DFT results

Q: What does RPBE//rev-vdW-DF2 give for CoH(PF3)4(ads) on CoSi2(111) (Si-term., 2.7 N(CH3)2/nm² preadsorbed) (slab area 1.49 × 10⁻¹⁴ cm² per cell) (remark: the same calculation in rev-vdW-DF2 missed its lab check on clean surfaces)?
A: The adsorption energy, with more negative values meaning stronger binding is 0.62 eV and the adsorption energy relative to that on the clean surface (positive = destabilized) is 0.35 eV.